Simulation summary

We ran HSE06 hybrid DFT on potassium orthomolybdate (K2MoO4) [C2/m] and found that its net spin moment is 0.0 μB/atom.
When Ba4In2Se5Te2 [P4/mbm] is calculated with r2SCAN+rVV10, the net spin moment is 0.0 μB/atom.
We ran r2SCAN+U on K3Ni2O4 [Cmcm] (remark: the magnetic order is undecided) and found that its net spin moment is 0.1 μB/atom.
We ran HSE06+D3 on Freon 13 (CClF3) [Cmc21] and found that its net spin moment is 0.0 μB/atom.
We ran r2SCAN meta-GGA on Bi2FeGd6 [P-62m] and found that its net spin moment is 5.1 μB/atom.
We ran HSE06 hybrid DFT on wurtzite-derived zinc titanium nitride and found that its net spin moment is 0.0 μB/atom.
When MnPd3Ti4 [P4/mmm] is calculated with r2SCAN meta-GGA (remark: the magnetic order is undecided), the net spin moment is 0.0 μB/atom.
When PtSe [P42/mmc] is calculated with r2SCAN meta-GGA, the net spin moment is 0.0 μB/atom.